DFT results

When cobalt distannide in I4/mcm (double counting: fixed, kelvin: 600) is calculated with PBEsol+DMFT at 600 K with a fixed double counting, the relative DMFT spectral weight of the magnetic ions at the poorer gap edge (taken as 0 for no gap or a gap set by a wide band) is 0.0 %.

We ran PBEsol+DMFT at 600 K with a fixed double counting on Co₂KTe₂ in I4/mmm (double counting: fixed, kelvin: 600) and found that its relative DMFT spectral weight of the magnetic ions at the poorer gap edge (taken as 0 for no gap or a gap set by a wide band) is 0.0 %.

When PdRbF₃ in Pm3̄m (double counting: following, kelvin: 600) is calculated with PBEsol+DMFT at 600 K, the relative DMFT spectral weight of the magnetic ions at the poorer gap edge (taken as 0 for no gap or a gap set by a wide band) is 79 %.

We ran PBEsol+DMFT at 600 K with a fixed double counting on Ti6Mn7H2 in C2/m (double counting: fixed, kelvin: 600) and found that its relative DMFT spectral weight of the magnetic ions at the poorer gap edge (taken as 0 for no gap or a gap set by a wide band) is 0.0 %.

We ran PBEsol+DMFT at 600 K on lizardite-type Co₃Si₂O₉H₄ in P31m (double counting: following, kelvin: 600) and found that its relative DMFT spectral weight of the magnetic ions at the poorer gap edge (taken as 0 for no gap or a gap set by a wide band) is 0.0 % and its site-averaged persistent magnetic moment μ_Co in DMFT is 2.9 μ_B.

When CrSrCl₄ in I4/mcm (double counting: following, kelvin: 600) is calculated with PBEsol+DMFT at 600 K, the relative DMFT spectral weight of the magnetic ions at the poorer gap edge (taken as 0 for no gap or a gap set by a wide band) is 77 % and the site-averaged persistent magnetic moment μ_Cr in DMFT is 4.0 μ_B.

When MnLiP in Pnma (double counting: following, kelvin: 600) is calculated with PBEsol+DMFT at 600 K, the relative DMFT spectral weight of the magnetic ions at the poorer gap edge (taken as 0 for no gap or a gap set by a wide band) is 49 %.

When RhGeO4 in I41md (double counting: following, kelvin: 600) is calculated with PBEsol+DMFT at 600 K, the relative DMFT spectral weight of the magnetic ions at the poorer gap edge (taken as 0 for no gap or a gap set by a wide band) is 0.0 %.

We ran PBEsol+DMFT at 600 K on FeAlRh2O6 in P-6m2 (double counting: following, kelvin: 600) and found that its relative DMFT spectral weight of the magnetic ions at the poorer gap edge (taken as 0 for no gap or a gap set by a wide band) is 1 %.

We ran PBEsol+DMFT at 600 K on YMn3O6 in Pban (double counting: following, kelvin: 600) and found that its relative DMFT spectral weight of the magnetic ions at the poorer gap edge (taken as 0 for no gap or a gap set by a wide band) is 53 %.

When Ni₉Fe₃Zr₂P₇ in P6̄ (double counting: fixed, kelvin: 600) is calculated with PBEsol+DMFT at 600 K with a fixed double counting, the relative DMFT spectral weight of the magnetic ions at the poorer gap edge (taken as 0 for no gap or a gap set by a wide band) is 0.0 %.

We ran PBEsol+DMFT at 600 K with a fixed double counting on In₆Co₂Mn₃Rb in P6/mmm (double counting: fixed, kelvin: 600) and found that its relative DMFT spectral weight of the magnetic ions at the poorer gap edge (taken as 0 for no gap or a gap set by a wide band) is 0.0 %.